First-principles data

Q: What does r2SCAN give for an O atom (bonded to 3 Ga; 2.66 Å from the defect) at an O vacancy holding one H (charge +1; as H on metal; the missing O was bonded to 3 Ga; nearest metals Ga at 1.8 Å, Ga at 2.0 Å, Ga at 2.9 Å, Ga at 3.0 Å and Ga at 3.4 Å) in Ga₂O₃ with an amorphous structure (remark: not checked against measurements; a learned potential made the glass; without the cell's charged background, about 0.2 eV higher per unit of positive charge; with the core hole its sign may differ)?
A: The initial-state O 1s binding-energy shift (relative to its element's mean in the defect-free film) is 0.20 eV and the initial-state O 1s binding-energy shift (relative to the same atom without the defect) is 0.31 eV.

Task: estimate the r²SCAN+rVV10 result for a C atom (in a molecule with no bond to the surface; bonded to 3 H and C; one of 4 alike) of intact adsorbed Si(OEt)4 on amorphous SiO2 with 4.1 OH per nm² (coverage 0.69 per nm²) (remark: one small patch, and a learned potential made the glass; the surface is metastable, as it has a lower form).
Answer: bond length C-H 1.09 Å, bond length C-C 1.51 Å and height above the adsorbate-free surface's top heavy atom 2.9 Å

Task: estimate the a collision-limit estimate on ωB97M(2)//PBE0-D3(BJ) result for the gas-phase reaction ZnEt → Zn + Et (remark: not checked against measurements).
Answer: log10 of an upper bound on the high-pressure rate constant in s⁻¹ (200 °C) 10.4, log10 of an upper bound on the high-pressure rate constant in s⁻¹ (300 °C) 11.4 and log10 of an upper bound on the high-pressure rate constant in s⁻¹ (400 °C) 12.0

Task: estimate the rev-vdW-DF2 result for Ru(CH3NC(CH2)NCH3)(Me-amd)(CO)2 adsorbed on Ru(10-11) (Me-amd: N,N'-dimethylacetamidinate).
Answer: shortest bond from adsorbate Ru to surface Ru 2.78 Å, shortest bond from adsorbate C to surface Ru 2.00 Å, shortest bond from adsorbate N to surface Ru 2.08 Å, longest C-C bond length within the adsorbate 1.51 Å, longest C-N bond length within the adsorbate 1.48 Å and longest Ru-N bond length within the adsorbate 2.11 Å

Q: What does rev-vdW-DF2 give for Mo(OH)Cl₄* + H* → MoCl₄* + H₂O* on the Si-terminated (101̄1) surface of hexagonal MoSi₂ (remark: the surface itself rearranges; the saddle is only one stage's, and another may be higher; DFT didn't follow the whole path)?
A: The Mo-O distance in the transition state (breaking bond) is 2.30 Å, the O-H distance in the transition state (forming bond) is 1.25 Å, the magnitude of the transition state's imaginary frequency (rigid slab) is 1214 cm-1, the net Bader charge on the adsorbate in the transition state is -1.59 e and the zero-point correction to the forward barrier is -0.07 eV.

Q: What does HSE06+rVV10 on r²SCAN+rVV10 geometries give for Li adatom on free-standing O-doped 1H-MoTe₂ monolayer (one upper-face Te replaced by O) (remark: the same calculation in r2SCAN+rVV10 missed its lab check)?
A: The binding energy (at its deepest site, against the free atom, positive if bound) is 2.56 eV, the energy relative to the free atom (at the transition state for passing through) is 0.15 eV, the energy relative to an adatom on the pristine sheet (at its deepest site) is -0.96 eV and the energy relative to an adatom on the pristine sheet (at the transition state for passing through) is 1.75 eV.

Q: What does r2SCAN give for substitutional O (O_Al) in the off-centre configuration in AlMo₃ (space group Pm3̄n, cubic)?
A: The relaxation volume (216-site supercell) is -0.6 Å³, the distance from the defect atom to the nearest Mo atom is 1.99 Å and the displacement of the O defect atom from the center of its site is 1.11 Å.

Task: estimate the LAK on r²SCAN geometries result for an O atom (bonded to 3 In and 1 Zn at 2.00 to 2.37 Å) in amorphous In-Ga-Zn-O (In:Ga:Zn = 2:2:1) (quenched sample no. 7, free of defects) (remark: such values missed their lab check; a learned potential made the glass).
Answer: quadrupole coupling C_Q of ¹⁷O -1.49 MHz